Simulation summary

With r2SCAN, we obtain for monoclinic Ta3Gd12SbO28 (C2/m) (remark: the magnetic order is undecided) a net magnetic moment μ of 0.64 Bohr magnetons per atom.
Calculations on K2Y4Cu4Se9 (C2/m) with r2SCAN yield a net magnetic moment μ of 0.00 Bohr magnetons per atom.
With r2SCAN, we obtain for orthorhombic GaCo2Ho2 (Immm) (remark: 4f moments left out) a net magnetic moment μ of 0.47 Bohr magnetons per atom.
With r²SCAN+rVV10, we obtain for rhombohedral BiSc3B4O12 (R32) a net magnetic moment μ of 0.00 Bohr magnetons per atom.
Calculations on hexagonal GaLuO3 (P6_3cm) with r²SCAN+rVV10 yield a net magnetic moment μ of 0.00 Bohr magnetons per atom.
Calculations on monoclinic Sn23CoGe8Te32 (Cm) with r²SCAN+rVV10 yield a net magnetic moment μ of 0.00 Bohr magnetons per atom.
With r2SCAN, we obtain for cubic Ga2Ir (Fm-3m) a net magnetic moment μ of 0.00 Bohr magnetons per atom.
With r²SCAN+rVV10, we obtain for PrSnGe (Cmcm) (remark: 4f moments left out) a net magnetic moment μ of 0.00 Bohr magnetons per atom.